Simulation summary

1. RhPtW [P4/nmm]: hybrid DFT (HSE06) lowest optical-branch frequency at the BZ center (negative for an imaginary mode) 42.82 cm⁻¹
2. Fr3ScF6 [I4/m]: DFT (r2SCAN) (remark: without LO-TO splitting) top zone-centre optical mode 490 cm⁻¹